First-principles data

monoclinic ClI2KSn (space group P21/m, no. 11) was studied in HSE06 hybrid DFT, where its calculated band gap equals 2.8 eV. monoclinic indium gallium aluminum antimonide InGaAlSb3 (space group Cc, no. 9) was studied in HSE06 hybrid DFT, where its calculated band gap equals 1.1 eV. FeCu4S4 (space group I-42m) (+3% uniaxial strain along [001]) was studied in HSE06 hybrid DFT, where its calculated band gap equals 0.0 eV. Within RS-DDH, Mg2TiO4 (space group C2/m) (on the lattice of Mg2HfO4) is found to have a calculated band gap of 4.8 eV. orthorhombic Ge2Si (space group Imm2, no. 44) (uniaxial strain ∥ [001]: -3%) was studied in optB88-vdW, where its calculated band gap equals 0.2 eV. Zn5Se3STe (space group Cm) was studied in evGW0@r²SCAN, where its calculated band gap equals 2.4 eV. Within WC, BeZnSeTe (space group Pmm2) (+3.6% uniaxial strain along [001]) is found to have a calculated band gap of 1.2 eV. Within r²SCAN+SOC, AuCu I (uniaxial strain ∥ [100]: -1%) is found to have a calculated band gap of 0.0 eV. In experiments on S2W (3R, R3m) at ambient pressure, the optical gap is 2.07 eV. Within mBEEF, 3R-S2W (pressure: 2 GPa) is found to have a calculated band gap of 1.1 eV. Within DFT (PBEsol), cubic HNZr (space group F-43m, no. 216) is found to have a calculated band gap of 1.6 eV. Within r2SCAN meta-GGA, tetragonal intermetallic Hf3Zn2Sn (space group P4/mmm, no. 123) is found to have a calculated band gap of 0.0 eV. Within r²SCAN+rVV10, orthorhombic Cd2OSe (space group Pnma, no. 62) (remark: doubtful: so small a gap may close between the k-points) is found to have a calculated band gap of 0.0 eV. trigonal AlAs2In5P4 (space group P3m1, no. 156) was studied in r²SCAN50, where its calculated band gap equals 3.7 eV. GaAlN2 (space group R3m) (at 6 GPa) was studied in mBJ, where its calculated band gap equals 3.9 eV. Within DFT-LDA, orthorhombic titanium gallium carbide Ti3GaC (space group Cmcm, no. 63) (-2.4% strain along the [001] axis, no transverse cell relaxation) is found to have a calculated band gap of 0.0 eV. Within AK13, monoclinic Ag2Se3Si (space group C2/c, no. 15) is found to have a calculated band gap of 1.2 eV.